DFT results

F/a-SiO2 at 4.1 F atoms nm⁻², C atom (in CH3; bonded to 3 H, and to Si of the surface) of reacted AlMe3 (split into C2H6Al (on F and O) and CH3 (on Si)), adsorbate coverage of 0.69 per nm² by PBEsol ΔSCF on r²SCAN+rVV10 geometries (remark: not checked against measurements; one small patch, and a learned potential made the glass; the surface is metastable, as it has a lower form; other products may be lower) → ΔBE(C 1s) vs. C bonded to 3 H and Al in AlMe3(g) 0.96 eV